Computed values

According to r2SCAN with HSE06 band edges, a chlorine dopant on an oxygen site (Cl_O) in AlV3O9 in C2/c (site 8f at 0.17 0.04 0.85, in the growth that favours it most) (remark: further charges may be stable) has a formation energy with Fermi level at valence band top (charge +1) of -1.34 eV and a formation energy with Fermi level at valence band top (charge 0) of 1.30 eV.
At the r2SCAN with HSE06 band edges level, As on F's site in SrZnAsF in P4/nmm (in the growth that favours it most) shows a formation energy with Fermi level at valence band top (charge +2) of 2.76 eV, a formation energy with Fermi level at valence band top (charge +1) of 3.27 eV, a formation energy with Fermi level at valence band top (charge 0) of 3.85 eV and a formation energy with Fermi level at valence band top (charge -1) of 5.16 eV.
According to r2SCAN with HSE06 band edges, an iron dopant on a gallium site (Fe_Ga) in IGZO in R3m (in the growth that favours it most) has a formation energy with Fermi level at valence band top (charge +1) of -1.27 eV, a formation energy with Fermi level at valence band top (charge 0) of 0.09 eV and a formation energy with Fermi level at valence band top (charge -1) of 3.99 eV.
At the r2SCAN+rVV10 with HSE06 band edges level, an iron dopant on a silicon site (Fe_Si) in SiSeS in Cmmm (in the growth that favours it most) (remark: further charges may be stable) shows a formation energy with Fermi level at valence band top (charge +2) of 1.75 eV, a formation energy with Fermi level at valence band top (charge +1) of 1.21 eV, a formation energy with Fermi level at valence band top (charge 0) of 1.30 eV, a formation energy with Fermi level at valence band top (charge -1) of 2.37 eV and a formation energy with Fermi level at valence band top (charge -2) of 5.34 eV.
According to r2SCAN with HSE06 band edges, N on S's site in Cu2In2TeS3 in C2 (site 2b at 0 0.2 0.5, in the growth that favours it most) has a formation energy with Fermi level at valence band top (charge 0) of 2.98 eV and a formation energy with Fermi level at valence band top (charge -1) of 3.15 eV.
According to r2SCAN with HSE06 band edges, the tin vacancy (V_Sn) in LiNbO3-type zinc tin trioxide in R3c (in the growth that favours it most) has a formation energy with Fermi level at valence band top (charge +1) of 5.62 eV, a formation energy with Fermi level at valence band top (charge 0) of 7.25 eV, a formation energy with Fermi level at valence band top (charge -1) of 9.55 eV, a formation energy with Fermi level at valence band top (charge -3) of 13.37 eV and a formation energy with Fermi level at valence band top (charge -4) of 15.82 eV.
According to r2SCAN with HSE06 band edges, a strontium dopant on a silver site (Sr_Ag) in alpha-silver gallate (in equilibrium with the phases into which the crystal would decompose) (remark: further charges may be stable) has a formation energy with Fermi level at valence band top (charge +1) of 1.67 eV and a formation energy with Fermi level at valence band top (charge 0) of 3.65 eV.
At the r2SCAN+rVV10 with HSE06 band edges level, interstitial tantalum (Ta_i) in rhombohedral diantimony tritelluride in R-3m (in the growth that favours it most) shows a formation energy with Fermi level at valence band top (charge +3) of 2.04 eV and a formation energy with Fermi level at valence band top (charge +2) of 2.12 eV.
According to r2SCAN with HSE06 band edges, interstitial hydrogen (H_i) in Cu2Al2TeSe3 in C2 (in the growth that favours it most) has a formation energy with Fermi level at valence band top (charge +1) of 1.09 eV, a formation energy with Fermi level at valence band top (charge 0) of 1.82 eV and a formation energy with Fermi level at valence band top (charge -1) of 2.69 eV.
According to r2SCAN with HSE06 band edges, the oxygen vacancy (V_O) in bismuth oxyselenide in I4/mmm (in the growth that favours it most) (remark: further charges may be stable) has a formation energy with Fermi level at valence band top (charge +2) of -1.16 eV, a formation energy with Fermi level at valence band top (charge +1) of -0.07 eV and a formation energy with Fermi level at valence band top (charge 0) of 1.03 eV.
At the r2SCAN+rVV10 with HSE06 band edges level, Si on B's site in SnB2O3F2 in P31m (in the growth that favours it most) (remark: further charges may be stable) shows a formation energy with Fermi level at valence band top (charge +1) of -1.47 eV, a formation energy with Fermi level at valence band top (charge 0) of 3.53 eV and a formation energy with Fermi level at valence band top (charge -1) of 7.42 eV.
According to r2SCAN with HSE06 band edges, a native fluorine interstitial (F_i) in lead fluoride sulfate in C2/c (in the growth that favours it most) (remark: further charges may be stable) has a formation energy with Fermi level at valence band top (charge 0) of 1.26 eV and a formation energy with Fermi level at valence band top (charge -1) of 2.19 eV.